Calculated properties

When the reaction Hf* + 2 BCl3(g) → [2 B in Hf's place, with 2 Cl adsorbed]* + HfCl4(g) at a top Hf atom (originally bonded to 6 O) on unmodified (-111) face of monoclinic-phase HfO2 (1.31 nm² cell) is calculated with ωB97M-V//r2SCAN+rVV10 (remark: not checked against measurements), the reaction energy of the conversion is -4.85 eV.
We ran rev-vdW-DF2//r2SCAN+rVV10 on the reaction Y* + SiF4(g) → [1 Si in Y's place, with 1 F adsorbed]* + YF3(g) at a top Y atom (originally bonded to 5 O) on bare bixbyite-type Y2O3(111) (1.94 nm² cell) (remark: not checked against measurements) and found that its reaction energy of the conversion is 0.37 eV.
When the reaction Ti* + 2 Al(CH3)3(g) → [2 Al in Ti's place, with 2 CH3 adsorbed]* + Ti(CH3)4(g) at a top Ti atom (originally bonded to 5 O) on pristine rutile TiO2(110) (1.15 nm² cell) is calculated with r2SCAN+rVV10 (remark: not checked against measurements; a state may be metastable; sensitive to the slab's thickness; the new atom lies far from the old one's site), the reaction energy of the conversion is -1.82 eV.
We ran RPBE//r2SCAN+rVV10 on the reaction In* + 2 Zn(CH3)2(g) → [2 Zn in In's place, with 1 CH3 adsorbed]* + In(CH3)3(g) at a top In atom (originally bonded to 5 O) on bare bixbyite-type In2O3(111) (1.78 nm² cell) (remark: not checked against measurements; a state may be metastable) and found that its reaction energy of the conversion is 0.18 eV.
When the reaction Zr* + SiBr4(g) → [1 Si in Zr's place]* + ZrBr4(g) at a top Zr atom (originally bonded to 6 O) on unmodified (-111) face of monoclinic-phase ZrO2 (1.33 nm² cell) is calculated with ωB97M-V//r2SCAN+rVV10 (remark: not checked against measurements), the reaction energy of the conversion is 0.87 eV.
We ran ωB97M-V//r2SCAN+rVV10 on the reaction Ga* + SnCl4(g) → [1 Sn in Ga's place, with 1 Cl adsorbed]* + GaCl3(g) at a top Ga atom (originally bonded to 3 O) on pristine β-Ga2O3(010) (1.37 nm² cell) (remark: not checked against measurements; the surface is metastable, as it has a lower form) and found that its reaction energy of the conversion is -0.65 eV.
When the reaction Zn* + TaF5(g) → [1 Ta in Zn's place, with 3 F adsorbed]* + ZnF2(g) at a top Zn atom (originally bonded to 3 O) on bare wurtzite ZnO(10-10) (1.34 nm² cell) is calculated with ωB97M-V//r2SCAN+rVV10 (remark: not checked against measurements), the reaction energy of the conversion is -0.69 eV.
When the reaction Cu* + SiF4(g) → [1 Si in Cu's place, with 3 F adsorbed]* + CuF(g) at a top Cu atom (originally bonded to 1 O) on bare Cu2O(111) (1.24 nm² cell) is calculated with HSE06-D3(BJ)//r2SCAN+rVV10 (remark: not checked against measurements; a state may be metastable; another spin state is close in energy; its electronic state is in doubt; the new atom lies far from the old one's site), the reaction energy of the conversion is 3.13 eV.
We ran HSE06-D3(BJ)//r2SCAN+rVV10 on the reaction Sn* + 2 BF3(g) → [2 B in Sn's place, with 2 F adsorbed]* + SnF4(g) at a top Sn atom (originally bonded to 5 O) on pristine rutile SnO2(110) (1.29 nm² cell) (remark: not checked against measurements; sensitive to the slab's thickness; the new atom lies far from the old one's site) and found that its reaction energy of the conversion is 1.30 eV.
We ran rev-vdW-DF2//r2SCAN+rVV10 on the reaction Mg* + TiCl4(g) → [1 Ti in Mg's place, with 2 Cl adsorbed]* + MgCl2(g) at a top Mg atom (originally bonded to 5 O) on clean MgO(100) surface (1.41 nm² cell) (remark: not checked against measurements) and found that its reaction energy of the conversion is -0.40 eV.
We ran rev-vdW-DF2//r2SCAN+rVV10 on the reaction Cu* + WF6(g) → [1 W in Cu's place, with 4 F adsorbed]* + CuF2(g) at a top Cu atom (originally bonded to 3 O) on clean CuO(111) surface (1.39 nm² cell) (remark: not checked against measurements; its electronic state is in doubt; r2SCAN+rVV10 distorts this crystal's cell) and found that its reaction energy of the conversion is 1.43 eV.
When the reaction La* + Al(CH3)3(g) → [1 Al in La's place]* + La(CH3)3(g) at a top La atom (originally bonded to 6 O) on pristine hexagonal La2O3(0001) (1.20 nm² cell) is calculated with r2SCAN+rVV10 (remark: not checked against measurements), the reaction energy of the conversion is 4.03 eV.
We ran rev-vdW-DF2//r2SCAN+rVV10 on the reaction Al* + WF6(g) → [1 W in Al's place, with 3 F adsorbed]* + AlF3(g) at a top Al atom (originally bonded to 3 O) on bare amorphous Al2O3 (1.11 nm² cell) (remark: not checked against measurements; one patch of a glass that a learned potential made) and found that its reaction energy of the conversion is -2.89 eV.
When the reaction Ni* + WCl6(g) → [1 W in Ni's place, with 4 Cl adsorbed]* + NiCl2(g) at a top Ni atom (originally bonded to 5 O) on bare NiO(100) (1.38 nm² cell) is calculated with HSE06-D3(BJ)//r2SCAN+rVV10 (remark: not checked against measurements; another spin state is close in energy), the reaction energy of the conversion is -2.64 eV.
We ran rev-vdW-DF2//r2SCAN+rVV10 on the reaction Si* + HfCl4(g) → [1 Hf in Si's place]* + SiCl4(g) at a top Si atom (originally bonded to 4 O) on a-SiO2 with 1.4 free OH/nm² (1.45 nm² cell) (remark: not checked against measurements; one patch of a glass that a learned potential made; the site is in a strained three-membered ring; the surface is metastable, as it has a lower form) and found that its reaction energy of the conversion is 0.75 eV.